Simulation summary

Crystal, System, Method, Minimum Rh–Ge interatomic distance in charge state +1 [angstrom], Displacement of Rh from the lattice site in charge state +1 [angstrom], Minimum Rh–Ge interatomic distance in charge state 0 [angstrom], Displacement of Rh from the lattice site in charge state 0 [angstrom], Minimum Rh–Ge interatomic distance in charge state -1 [angstrom], Displacement of Rh from the lattice site in charge state -1 [angstrom]
zinc-blende GeSi, Rh_Si, DD-RSH-CAM, 2.40, 0.10, 2.37, 0.06, 2.31, 0.32